DFT results

Task: estimate the DFT-r2SCAN result for rhombohedral Cd1 Hg1 Se1 Te1 (R3m, No. 160) ((0001) plane strained biaxially by +2%).
Answer: E_strained − E_unstrained 6.060 meV/atom and avg. in-plane stress (+ = tension) 1.480 GPa

Task: estimate the DD-RSH-CAM result for tetragonal Cs2 H4 Mg1 (I4/mmm, No. 139) (-1.6% [100] uniaxial strain).
Answer: calculated band gap 5.15 eV

Task: estimate the DFT-PBEsol result for NbRh2Zn (I4/mmm).
Answer: E_form -0.53 eV atom⁻¹

Q: What does DFT-PBEsol give for Cu2InGaSe4 (I-42m) (remark: without LO-TO splitting)?
A: The highest-frequency Γ mode without LO–TO splitting is 249 cm⁻¹.

Task: estimate the rMS-RPBEl result for rhombohedral Cd5 S2 Se1 Te2 (R3m, No. 160).
Answer: calculated band gap 0.30 eV

Task: estimate the SevenNet-0 (machine-learned potential) result for trigonal Al1 S3 Si1 (P3̄1m, No. 162).
Answer: elastic stiffness c44 28.56 GPa, highest Γ-point phonon frequency of the simulation cell 451.2 cm⁻¹, Poisson's ratio (Hill) 0.276, longitudinal wave velocity of the polycrystalline aggregate 6.435 km/s, transverse sound velocity vt of the polycrystalline aggregate 3.582 km/s and Debye temperature from elastic constants 437.0 K

Task: estimate the DFT-PBEsol result for monoclinic Ag1 Au3 Li4 Se4 (C2/m, No. 12).
Answer: E_form -0.59 eV atom⁻¹

Task: estimate the DFT-PBEsol result for monoclinic Hg3 S3 Se1 Zn1 (Pm, No. 6).
Answer: E_form -0.33 eV atom⁻¹

Task: estimate the GFN1-xTB (tight binding) result for InAl2GaP3As (Amm2).
Answer: V/N 22.8 Å³/atom

Q: What does HISS give for NbRh5 (Cmmm) (-1.2% biaxial strain in the (001) plane)?
A: The density of electronic states g(E) within roughly 0.2 eV on either side of the Fermi level is 0.422 states/eV per atom, the E_strained − E_unstrained is 6.387 meV/atom and the avg. in-plane stress (+ = tension) is -6.282 GPa.

Task: estimate the DFT-PBEsol result for tetragonal Au1 Hg2 In1 Te4 (I4̄2m, No. 121).
Answer: V/N 33.6 Å³/atom

Q: What does DFT-r2SCAN give for orthorhombic Mn1 Pd1 (Cmmm, No. 65) (remark: not the ground state; without LO-TO splitting)?
A: The highest-frequency Γ mode without LO–TO splitting is 234 cm⁻¹.